Calculated properties

At the r²SCAN on HSE06 geometries level, a substitutional Re impurity in silicon (charge +1, spin 1, about Td symmetry, nucleus: Si with 4 Si at 2.35 to 2.36 Å, 4.54 Å from the atom with the most spin, mean of 12 alike) shows a Voronoi spin population of the atom of 0.002 electrons. According to HSE06, substitutional Cl on the C site next to a C vacancy defect in 4H-silicon carbide (4H polytype, charge +2, spin 1/2, on the quasi-cubic site of C and the quasi-cubic site of C, about C1 symmetry, nucleus: Si with 3 C at 1.87 to 1.91 Å and 1 Si at 2.62 Å, 3.2 Å from the atom with the most spin) has a Voronoi spin population of the atom of 0.193 electrons, a s contribution to the site's PAW-sphere spin magnetisation of 0.023 electrons, a PAW-sphere p spin population of the atom of 0.072 electrons and a d contribution to the site's PAW-sphere spin magnetisation of 0.006 electrons.